First-principles data

compound	space group	case	method	result	experiment
TiMo$_{3}$	-	(010) film, ~9 Å thick ({110} of the parent cubic lattice), outermost Ti replaced by Nb	HSE06 hybrid DFT	calculated band gap 0.00 eV	-
orthorhombic Rh$_{4}$Cu$_{3}$NiAl$_{4}$	Amm2, orthorhombic	-	r2SCAN meta-GGA	average DOS within approximately ±0.4 eV of the Fermi level 0.471 states/eV per atom; mixing energy relative to RhCuAl and RhNiAl in the Fmmm structure 11.11 meV atom⁻¹	-
tetragonal BaIrGe (100) surface	P4/nmm, tetragonal	8.4 Å thin film	DFT-LDA	WF 2.17 eV	-
ThSi2-type YSi$_{2}$ (110) surface	I4$_{1}$/amd, tetragonal	5.5 Å thin film	HSE06 hybrid DFT	WF 3.89 eV	YSi2 (phase not stated): work function = 3.26 eV